Computed values

Crystal, Case, Theory, Remark, Result
"Br-covered Cu(100) at a coverage of 3.9 Br atoms/nm², starting from the clean surface", lateral cell area of 1.01 nm², r2SCAN+rVV10, -, mean Bader charge (added Br bonded to 4 Cu) -0.47 e; mean Br-Cu bond length (added Br bonded to 4 Cu) 2.571 Å
initially clean GaN(101̄0) with 2.0 adsorbed HCl molecules per nm², lateral cell area of 0.99 nm², r2SCAN+rVV10, -, mean Bader charge (added H bonded to 1 N) 0.41 e; mean H-N bond length (added H bonded to 1 N) 1.023 Å
OH-terminated a-InGaZnO₄ with 6.9 HCl/nm² adsorbed (rearranged structure), lateral cell area of 1.16 nm², r2SCAN+rVV10, "a rebuilt layer, which a real surface needn't reach; one patch of a glass that a learned potential made", mean Bader charge (added H bonded to 1 O) 0.63 e; mean H-O bond length (added H bonded to 1 O) 0.989 Å
"HCl-adsorbed β-Ga₂O₃(010) (rearranged, initially clean, 15.3 molecules/nm²)", lateral cell area of 1.37 nm², r2SCAN+rVV10, "a rebuilt layer, which a real surface needn't reach", mean Bader charge (added Cl bonded to 1 Ga) -0.61 e; mean Cl-Ga bond length (added Cl bonded to 1 Ga) 2.189 Å
Si(100)-(2×1):H (one H on each dimer atom) after adsorbing 3.4 HF per nm², lateral cell area of 1.18 nm², r2SCAN+rVV10, "a rebuilt layer, which a real surface needn't reach", mean Bader charge (added F bonded to 1 Si) -0.87 e; mean F-Si bond length (added F bonded to 1 Si) 1.589 Å
initially clean Ge(100)-p(2×2) with buckled dimers after adsorption of 7.8 Br atoms per nm², lateral cell area of 1.28 nm², r2SCAN+rVV10, "a rebuilt layer, which a real surface needn't reach", mean Bader charge (added Br bonded to 1 Ge) -0.43 e; mean Br-Ge bond length (added Br bonded to 1 Ge) 2.318 Å
"H-covered Pd(111) at a coverage of 11.4 H atoms/nm², starting from the clean surface", lateral cell area of 0.79 nm², r2SCAN+rVV10, r2SCAN+rVV10's magnetism here may be an artefact, "mean Bader charge (added H bonded to 3 Pd, in an fcc hollow) -0.09 e; mean H-Pd bond length (added H bonded to 3 Pd, in an fcc hollow) 1.793 Å"
"wurtzite ZnO(0001) hydroxylated with 5.6 bridging OH per nm², after adsorption of 3.7 HCl per nm²", lateral cell area of 1.08 nm², r2SCAN+rVV10, "a rebuilt layer, which a real surface needn't reach; the polar slab has an unscreened field", mean Bader charge (added Cl bonded to 1 Zn) -0.68 e; mean Cl-Zn bond length (added Cl bonded to 1 Zn) 2.272 Å
"HfO₂ (amorphous, initially bare) after HBr adsorption to a surface coverage of 0.8 per square nanometer", lateral cell area of 1.20 nm², r2SCAN+rVV10, one patch of a glass that a learned potential made, mean Bader charge (added Br bonded to 1 Hf) -0.65 e; mean Br-Hf bond length (added Br bonded to 1 Hf) 2.552 Å
"initially bare rutile TiO2(110), after replacing 2.6 O per nm² by 2 Cl each", 1.15 nm² cell, r2SCAN+rVV10, "a rebuilt layer, which a real surface needn't reach; sensitive to the slab's thickness", mean Bader charge (added Cl bonded to 1 Ti) -0.50 e; mean Cl-Ti bond length (added Cl bonded to 1 Ti) 2.209 Å
"Cl-covered Mo(100) at a coverage of 20.2 Cl atoms/nm², starting from the clean surface", lateral cell area of 0.79 nm², r2SCAN+rVV10, "a rebuilt layer, which a real surface needn't reach; r2SCAN+rVV10's magnetism here may be an artefact", mean Bader charge (added Cl bonded to 2 Mo) -0.56 e; mean Cl-Mo bond length (added Cl bonded to 2 Mo) 2.460 Å
"β-Si3N4(0001) with 6.0 OH and 6.0 NH per nm², after replacing 6.0 OH per nm² by Cl", 1.50 nm² cell, r2SCAN+rVV10, the starting surface has a lower form, mean Bader charge (added Cl bonded to 1 Si) -0.79 e; mean Cl-Si bond length (added Cl bonded to 1 Si) 2.068 Å